HSE06 predicts that a missing O atom (v_O) in Ba3ScCO3F7 (space group #63) (at (x, y, z) = (0.1, 0.59, 0.25), Wyckoff 8g) (remark: further charges may be stable) has a transition level above valence band (+2/+1) of 2.69 eV, a transition level below conduction band (+2/+1) of 4.46 eV, a transition level above valence band (+1/0) of 3.04 eV, a transition level below conduction band (+1/0) of 4.11 eV, a transition level above valence band (0/-1) of 6.39 eV and a transition level below conduction band (0/-1) of 0.76 eV.
r2SCAN predicts that a P–P defect pair (P_In–P_In) in zinc-blende InP (space group #216) (remark: at or just beyond a band edge in HSE06) has a transition level above valence band (+3/+2) of -0.22 eV.